compound & symmetry & case & functional & remark & result \\
\hline
diamond cubic Si & Fd-3m & Al on Si's site next to interstitial O, charge +1, C2v symmetry, local vibrational mode: the highest of 3, shared by the defect's O and Al & RPBE at r2SCAN's lattice & - & harmonic wavenumber (64-site cell, one k-point) 622 cm-1 \\
α-cristobalite SiO₂(101) slab bearing 4.9 single silanols (≡Si-OH) per square nanometer of surface & - & band of the bend of OH bonded to Si (mixed with the skeletal bend at CH bonded to two C and Hf; Si-O stretch of OH bonded to Si; the lower in wavenumber of 2 such; one mode per cell) at the reacting site after the step O-H* + Hf(MeCp)2Me(OMe) → O-Hf(MeCp)2(OMe)* + CH4, cell area 1.6 nm² & rev-vdW-DF2 & such values missed their lab check in r2SCAN+rVV10; the product may have lower forms & harmonic wavenumber 850 cm-1 \\